Compound & Space group & System & Functional & Remark & Result \\
\hline
Br$_6$Li$_2$PbSn & Pm & - & HSE06 hybrid DFT & - & energy of mixing from LiSnBr3 and LiPbBr3 in the P21/m structure 0.469 meV/atom \\
Cl$_6$SnZr & R$\bar{3}$ & - & SOGGA & doubtful & hole mass (harmonic mean over directions) 1.433 m_e \\
BY$_5$ & R$\bar{3}$m & - & DFT (PBEsol) & doubtful: the average over energy may be far from the value at the Fermi level itself, and can even change the other way & density of states within about 0.2 eV of the Fermi level 1.354 states/eV per atom \\
AuNiSn & I4/mmm & +0.75% [100] uniaxial strain & DFT (PBEsol) & - & density of states within about 0.2 eV of the Fermi level 0.664 states/eV per atom; energy relative to the unstrained cell 0.301 meV/atom; uniaxial stress, positive in tension 0.759 GPa \\
Co2PdPtNi8 & C2/m & - & DFT (PBEsol) & doubtful: it relaxed to a cell whose proportions differ from the given one's by over 8% & energy of mixing from CoPdNi4 and CoPtNi4 in the Cmmm structure -2.041 meV/atom; Poisson's ratio (Hill average) 0.296; longitudinal speed of sound in a polycrystal 5.848 km/s; transverse speed of sound in a polycrystal 3.149 km/s; elastic Debye temperature 467.3 K \\
Be$_4$OSe$_3$ & P$\bar{4}$3m & - & rSCAN & - & electron effective mass 0.39 m_e \\
Al$_3$As$_2$N & I$\bar{4}$m2 & -1.5% [110] uniaxial strain & PBEsol on HSE06 bands+SOC & - & electron mobility at 300 K (mean over directions) 1509 cm²/(V s); electron mobility at 300 K (along the stress) 1272 cm²/(V s); electron mobility at 300 K (across the stress, on average) 1628 cm²/(V s); hole mobility at 300 K (mean over directions) 265.6 cm²/(V s); hole mobility at 300 K (along the stress) 374.2 cm²/(V s); hole mobility at 300 K (across the stress, on average) 211.3 cm²/(V s) \\
CuO$_2$Sr & P4/mmm & same cell size and shape as CaCuO$_2$ & BLYP & - & density of states within about 0.2 eV of the Fermi level 0.190 states/eV per atom; mean Fermi velocity 6.444 10⁵ m/s; largest spin moment on one atom 0.000 μB \\
Cd$_3$S$_2$Se & Cmc2$_1$ & - & DFT (PBEsol) & without LO-TO splitting & highest zone-center phonon 287 cm-1 \\
InAl4P3As2 & R3m & at 1.5 GPa & r2SCAN+D4+SOC & - & calculated smallest direct gap 2.304 eV \\
VPt2 & Cmcm & - & PBEsol+DMFT & - & largest lasting moment of a d shell in the paramagnet 0.422 μB; largest instantaneous moment of a d shell 1.925 μB; mass enhancement of the quasiparticles 1.308 \\
In$_2$NbO$_8$Ta & P2 & -1.5% (010) biaxial strain & r2SCAN meta-GGA & - & energy relative to the unstrained cell 5.159 meV/atom; mean in-plane stress, positive in tension -4.569 GPa \\